| crystal | symmetry | method | remark | highest zone-center phonon [cm-1] |
|---|---|---|---|---|
| ordered Si0.4Ge0.6 | C2/m, no. 12 | GGA-PBEsol | without LO-TO splitting | 476 |